DFT results

L12 HfAl3, interstitial nitrogen (N_i); DFT-r2SCAN; binding energy of one added N atom: 0.41 eV; volume that one added N atom takes up: 5.0 Å³; change of the cell's net moment with one N atom added: 0.00 μB
Sr2AuGe2 [C2/m], interstitial nitrogen (N_i); DFT-r2SCAN; binding energy of one added N atom: 0.01 eV; volume that one added N atom takes up: 7.2 Å³; change of the cell's net moment with one N atom added: 0.00 μB
MgPt5 [Cmmm], interstitial N; DFT-r2SCAN; binding energy of one added N atom: -2.30 eV; volume that one added N atom takes up: 12.6 Å³; change of the cell's net moment with one N atom added: 0.00 μB
PbO2 [Pnma], interstitial nitrogen (N_i); DFT-r2SCAN; binding energy of one added N atom: -0.95 eV; volume that one added N atom takes up: 25.3 Å³; change of the cell's net moment with one N atom added: 0.00 μB
HgZn3O4 [Pmn2_1], interstitial nitrogen (N_i); DFT-r2SCAN (remark: may include the filling of a band); binding energy of one added N atom: -3.51 eV
TaW [Cmmm], interstitial nitrogen (N_i); revTPSS; binding energy of one added N atom: 1.07 eV; volume that one added N atom takes up: 8.0 Å³; change of the cell's net moment with one N atom added: 0.00 μB
Zn5Te4Se [P3m1], interstitial nitrogen (N_i); r²SCAN+rVV10; binding energy of one added N atom: -3.03 eV; volume that one added N atom takes up: 13.9 Å³; change of the cell's net moment with one N atom added: 1 μB
Gd2Si2O7 [P2_1/c], interstitial nitrogen (N_i); DFT-r2SCAN (remark: with one O atom pushed out of its site, with the framework broken); binding energy of one added N atom: -4.08 eV
ZnGa [Cmcm], interstitial nitrogen (N_i); DFT-r2SCAN; binding energy of one added N atom: -0.73 eV; volume that one added N atom takes up: 13.9 Å³; change of the cell's net moment with one N atom added: 0.00 μB
Ca3Pt3Ga [Cmcm], interstitial nitrogen (N_i); DFT-r2SCAN; binding energy of one added N atom: 0.01 eV; volume that one added N atom takes up: 1.7 Å³; change of the cell's net moment with one N atom added: 0.00 μB
Cu7Ag [Pmmm], interstitial nitrogen (N_i); DFT-r2SCAN; binding energy of one added N atom: -1.72 eV; volume that one added N atom takes up: 9.2 Å³; change of the cell's net moment with one N atom added: 0.00 μB
Mo2GaC MAX phase [P63/mmc], interstitial N; DFT-r2SCAN; binding energy of one added N atom: 0.10 eV; volume that one added N atom takes up: 4.1 Å³; change of the cell's net moment with one N atom added: 0.00 μB
MgHf3N4 [Pm-3m], nitrogen self-interstitial (N_i); DFT-r2SCAN; binding energy of one added N atom: -2.96 eV; volume that one added N atom takes up: 8.3 Å³; change of the cell's net moment with one N atom added: 0.00 μB
Ti2SiC [P6_3/mmc], interstitial nitrogen (N_i); DFT-r2SCAN; binding energy of one added N atom: 1.31 eV; volume that one added N atom takes up: 5.6 Å³; change of the cell's net moment with one N atom added: 0.00 μB
Ni13Pt2 [P-1], interstitial nitrogen (N_i); DFT-r2SCAN; binding energy of one added N atom: -0.75 eV; volume that one added N atom takes up: 7.4 Å³; change of the cell's net moment with one N atom added: -2.3 μB
MgHf3N [Cmcm], interstitial N; DFT-r2SCAN; binding energy of one added N atom: 3.10 eV; volume that one added N atom takes up: 0.2 Å³; change of the cell's net moment with one N atom added: 0.00 μB
GeSi7 [P-43m], interstitial nitrogen (N_i); DFT-r2SCAN; binding energy of one added N atom: -1.05 eV; volume that one added N atom takes up: 6.3 Å³; change of the cell's net moment with one N atom added: 1 μB
L12 TiAl3, interstitial nitrogen (N_i); DFT-r2SCAN; binding energy of one added N atom: 0.49 eV; volume that one added N atom takes up: 4.9 Å³; change of the cell's net moment with one N atom added: 0.00 μB
Zr4AlC2 [Cmcm], interstitial nitrogen (N_i); DFT-r2SCAN; binding energy of one added N atom: 2.39 eV; volume that one added N atom takes up: 1.0 Å³; change of the cell's net moment with one N atom added: 0.00 μB
Hf12ZrN7 [R-3], nitrogen self-interstitial (N_i); DFT-r2SCAN; binding energy of one added N atom: 4.14 eV; volume that one added N atom takes up: -0.4 Å³; change of the cell's net moment with one N atom added: 0.00 μB
Hf2Zr2O [P4/mmm], interstitial nitrogen (N_i); DFT-r2SCAN; binding energy of one added N atom: 3.65 eV; volume that one added N atom takes up: 1.4 Å³; change of the cell's net moment with one N atom added: 0.00 μB
Ca2Zr3O8 [C2/m], interstitial nitrogen (N_i); DFT-r2SCAN; binding energy of one added N atom: -3.82 eV; volume that one added N atom takes up: 7.2 Å³; change of the cell's net moment with one N atom added: 1 μB
Bi2Mg4O9 [P-3c1], interstitial nitrogen (N_i); DFT-r2SCAN; binding energy of one added N atom: -3.98 eV; volume that one added N atom takes up: 21.3 Å³; change of the cell's net moment with one N atom added: 1 μB
Ta4AlC3 MAX phase, interstitial nitrogen (N_i); DFT-r2SCAN; binding energy of one added N atom: 1.89 eV; volume that one added N atom takes up: 1.8 Å³; change of the cell's net moment with one N atom added: 0.00 μB
Co3Ni2 [R-3m], interstitial nitrogen (N_i); DFT-r2SCAN; binding energy of one added N atom: -0.88 eV; volume that one added N atom takes up: 8.2 Å³; change of the cell's net moment with one N atom added: -1.25 μB
Cu23Ag17 [P1], interstitial N; DFT-r2SCAN; binding energy of one added N atom: -1.24 eV; volume that one added N atom takes up: 8.1 Å³; change of the cell's net moment with one N atom added: 0.00 μB
SrZnBi2 [I4/mmm], interstitial nitrogen (N_i); r²SCAN+rVV10; binding energy of one added N atom: -1.08 eV; volume that one added N atom takes up: 23.0 Å³; change of the cell's net moment with one N atom added: 0.00 μB
V4SiC2 [Cmcm], interstitial nitrogen (N_i); DFT-r2SCAN; binding energy of one added N atom: -0.55 eV; volume that one added N atom takes up: 7.7 Å³; change of the cell's net moment with one N atom added: 0.00 μB
Ti2ZnN [Cmcm], nitrogen self-interstitial (N_i); DFT-r2SCAN; binding energy of one added N atom: 1.96 eV; volume that one added N atom takes up: 3.1 Å³; change of the cell's net moment with one N atom added: 0.00 μB
HfZr5C4 [C2/m], interstitial N; DFT-r2SCAN; binding energy of one added N atom: 4.69 eV; volume that one added N atom takes up: -1.7 Å³; change of the cell's net moment with one N atom added: 0.00 μB
Re2RhPt8 [C2/m], interstitial nitrogen (N_i); DFT-r2SCAN; binding energy of one added N atom: -2.08 eV; volume that one added N atom takes up: 11.3 Å³; change of the cell's net moment with one N atom added: 0.00 μB
Ti3GaC [Cmcm], interstitial nitrogen (N_i); DFT-r2SCAN; binding energy of one added N atom: 1.83 eV; volume that one added N atom takes up: 5.7 Å³; change of the cell's net moment with one N atom added: 0.00 μB